First-principles data

r2SCAN+rVV10//rev-vdW-DF2 gives cyclo[C(CHC)CH(O)CHCHCHCH]_ads → cyclo[C(CHC)CH(O)CHCCHCH]_ads + H_ads at the ruthenium (10-11) surface (remark: not checked against measurements) a surface reaction energy ΔE, each adsorbate in its own cell of -0.09 eV.

r2SCAN+rVV10//rev-vdW-DF2 predicts that the reaction HCOO* → HCO* + O* on Mo(110) (remark: not checked against measurements) has a surface reaction energy ΔE, each adsorbate in its own cell of -1.56 eV.